| Crystal | Case | Theory | Remark | Result |
|---|---|---|---|---|
| H substituting for one Ru atom in the first layer of the Ru(10-10) surface | H sits at the side of the vacancy, whose formation is included | RPBE on rescaled rev-vdW-DF2 geometries | the same calculation in rev-vdW-DF2 missed its lab check on pure metals; metastable, as the impurity lies lower away from the site | substitution energy (H taken from gaseous ½ H2, Ru returned to solid Ru) 0.65 eV; segregation energy (from the like site 4.6 Å deep, negative if this site is favored) -1.80 eV |
| Pd in place of one Cu atom 3.6 Å below the Cu(100) surface | - | BEEF-vdW on rescaled rev-vdW-DF2 geometries | the same calculation in rev-vdW-DF2 missed its lab check on pure metals | substitution energy (Pd taken from solid Pd, Cu returned to solid Cu) -0.41 eV; segregation energy (from the like site 5.4 Å deep, negative if this site is favored) 0.01 eV |
| Zn atom occupying an Ta site in amorphous Ta50N32O18 | mean over sites | PBEsol on r2SCAN geometries | not checked against measurements; a learned potential made the glass | substitution energy (against bulk Zn and bulk Ta) 1.19 eV |
| single Rh-for-Ta substitution 3.3 Å deep in the N-terminated ε-TaN(10-11) slab | - | RPBE on rescaled rev-vdW-DF2 geometries | the same calculation in rev-vdW-DF2 missed its lab check on pure metals | substitution energy (Rh taken from solid Rh, Ta returned to solid Ta) 2.93 eV |